{"formula": "monoclinic β-Ga2O3 (C2/m) with 1.11% of the O atoms replaced by Se (6.3×10²⁰ cm⁻³)", "case": "periodic array of neutral dopants, site beside 3 Ga (1 of them tetrahedral), at the undoped r2SCAN lattice, no spin-orbit coupling", "xc": "LAK on r2SCAN geometries", "remark": "not checked against measurements", "calculated mean energy of the second-lowest impurity band in the gap (above the valence band edge) [eV]": 0.64, "calculated bottom of the second-lowest impurity band in the gap (above the valence band edge) [eV]": 0.54, "calculated top of the second-lowest impurity band in the gap (above the valence band edge) [eV]": 0.75, "filling of the second-lowest impurity band in the gap [%]": 100, "share on Se of the second-lowest impurity band in the gap [%]": 35, "share on Se's neighbors of the second-lowest impurity band in the gap [%]": 8}